According to transition-state theory on optB88-vdW//r²SCAN+rVV10, the reaction WCl5 → WCl4* + Cl* on clean (110) facet of W (1.13 nm² cell, gas at 10 Pa) (remark: r2SCAN+rVV10 missed its lab check on sticking probabilities; a lower, reacted state exists; an upper limit; no saddle was found) has a log10 of the reactive uptake coefficient at 250 °C of 0.0. At the transition-state theory with Eckart tunneling on ωB97M-V//ωB97X-D3(BJ) level, the gas-phase reaction HfCp2Cl2 + SiF(OH)(OSiH3)2 → Hf(OSiF(OSiH3)2)Cp2Cl + HCl (second reactant: a molecular model of a silanol beside a fluoride; surface modeled: silica) (remark: not checked against measurements; overstated, as the saddle lies below the reactants) shows a log10 per-collision reaction probability (HPL, 100 °C) of -8.3, a log10 per-collision reaction probability (HPL, 200 °C) of -8.4, a log10 per-collision reaction probability (HPL, 300 °C) of -8.4 and a log10 per-collision reaction probability (HPL, 400 °C) of -8.4. At the transition-state theory on rev-vdW-DF2//r²SCAN+rVV10 level, the reaction N-H* + Hf(OtBu)4 → N-Hf(OtBu)3* + tBuOH (Hf(OtBu)4 = tetrakis(tert-butoxo)hafnium) at a full inhibitor layer of acetylacetone (enol) (bound by Hacac + NH2* → C5H7O2* + NH3; 3.4 per nm²), less one molecule per cell, on amorphous Si3N4 with surface densities of 4.3 NH2 and 4.3 NH per nm² (1.16 nm² cell, gas at 10 Pa) (remark: not checked against measurements; a higher saddle may lie on the way; its edge-sharing tetrahedra may be unusually reactive; one patch of a glass that a learned potential made; the slab has a lower form; with estimated vibrations) shows a log10 of the reactive uptake coefficient at 250 °C of -39.4. According to transition-state theory on optB88-vdW//r²SCAN+rVV10, the reaction Ru(EtCp)(dmpd) → Ru(EtCp)* + dmpd* (Ru(EtCp)(dmpd) = (2,4-dimethylpentadienyl)(ethylcyclopentadienyl)ruthenium) at a full inhibitor layer of aniline (bound by aniline → C6H6N* + ½ H2; 4.5 per nm²), less one molecule per cell, on TiN(100) (clean surface) (1.78 nm² cell, gas at 10 Pa) (remark: not checked against measurements; a structure isn't fully relaxed; from a constrained structure, not a true saddle; the inhibitors move aside, over an unknown barrier; with estimated vibrations) has a log10 of the reactive uptake coefficient at 250 °C of -37.5. According to transition-state theory on rev-vdW-DF2//r²SCAN+rVV10, the reaction CoCp(CO)2 → Co(C5H5)(CO)* + CO* (CoCp(CO)2 = dicarbonyl(cyclopentadienyl)cobalt) on clean (0001) facet of Ru (1.01 nm² cell, gas at 10 Pa) (remark: this method missed its lab check on sticking probabilities; an upper limit; no saddle was found) has a log10 of the reactive uptake coefficient at 250 °C of 0.0. According to transition-state theory with Eckart tunneling on ωB97M-V//ωB97X-D3(BJ), the gas-phase reaction CoCp2 + Si(NH2)4 → Co(NHSi(NH2)3)Cp + CpH (second reactant: a molecular model of an amino group; surface modeled: silicon nitride) (remark: not checked against measurements; another of the model's groups binds in the highest saddle, which may lie too low; needs a change of spin, so may be far slower) has a log10 of the reaction probability per collision (100 °C, quartet path, high-pressure limit) of -16.8, a log10 of the reaction probability per collision (200 °C, quartet path, high-pressure limit) of -14.3, a log10 of the reaction probability per collision (300 °C, quartet path, high-pressure limit) of -12.7 and a log10 of the reaction probability per collision (400 °C, quartet path, high-pressure limit) of -11.5. At the transition-state theory with Eckart tunneling on ωB97M-V//ωB97X-D3(BJ) level, the gas-phase oxidative addition Rh(Me-amd)(CO)2 + HCl → RhH(Me-amd)Cl(CO)2 (Me-amd: N,N'-dimethylacetamidinate) (remark: this method missed its lab check on rates; may be far slower at low pressure) shows a log10 per-collision reaction probability (HPL, 100 °C) of -14.3, a log10 per-collision reaction probability (HPL, 200 °C) of -12.3, a log10 per-collision reaction probability (HPL, 300 °C) of -10.9 and a log10 per-collision reaction probability (HPL, 400 °C) of -9.9. According to transition-state theory with Eckart tunneling on ωB97M-V//ωB97X-D3(BJ), the gas-phase protolysis Ni(CH2CHCH2)Cp + HI → Ni(CH2CHCH2)I + CpH (remark: this method missed its lab check on rates) has a log10 per-collision reaction probability (HPL, 100 °C) of -11.1, a log10 per-collision reaction probability (HPL, 200 °C) of -9.7, a log10 per-collision reaction probability (HPL, 300 °C) of -8.8 and a log10 per-collision reaction probability (HPL, 400 °C) of -8.1.